| Compound | System | Functional | Remark | Result |
|---|---|---|---|---|
| amorphous indium gallium oxide with an atomic In:Ga ratio of 1:5 | Ga atom (neighbours O at 1.81, 1.84 and 1.87 Å; nearest metal Ga at 2.80 Å; 1.69 Å from the defect) with the most spin in its sphere at an O vacancy (charge +1; the missing O was bonded to 3 Ga; nearest metals Ga at 1.7 Å, Ga at 1.9 Å, Ga at 2.3 Å, In at 3.5 Å and Ga at 3.7 Å) | r2SCAN | a learned potential made the glass; this form is never the stable one in HSE06 | N$_{s}$↑ − N$_{s}$↓ in the atom's PAW sphere 0.064 electrons; p spin population ρ$_{p}$ inside the atom's PAW sphere 0.097 electrons; d contribution to the atomic spin moment inside the PAW sphere 0.016 electrons |
| gaseous La(SH) | name: (sulfanyl)lanthanum | ωB97M-V//ωB97X-D3(BJ) | spin-contaminated | E$_{el}$(S = 1) − E$_{el}$(S = 0) 0.22 eV |
| bare Ir(111) | surface Ir atom (bonded to 9 Ir, and to O of the adsorbate; 0.1 Å above the adsorbate-free surface's top heavy atom; one of 3 alike) beside intact adsorbed RuO4, coverage 0.98 per nm² | r²SCAN ΔSCF on r²SCAN+rVV10 geometries | its lab check passed, but had no case like this; at best metastable, as a reacted form is lower | Ir 4f7/2 BE (vs. E$_{F}$, one-point calibration to experiment) 60.99 eV; ΔE$_{B}$(Ir 4f7/2) relative to the substrate line 0.18 eV; Ir 4f7/2 XPS shift due to initial-state effects, measured from the substrate's own peak 0.18 eV; final-state term of ΔE$_{B}$(Ir 4f7/2) relative to the substrate peak 0.00 eV |
| Al in place of one Pd atom 3.9 Å below the Pd(100) surface | - | rev-vdW-DF2 | this method missed its lab check on pure metals | energy to replace one palladium atom with aluminum using the elemental solids as reservoirs -2.85 eV |